Computed values

GaN, substitutional B impurity at the Ga site neighboring a substitutional Be impurity at the Ga site, Cs-symmetric defect, net charge 0 | HSE06 at r2SCAN's lattice | mean B–N distance (defect B to 3 N neighbours): 1.634 Å | mean Be–N distance (defect Be to 3 N neighbours): 1.704 Å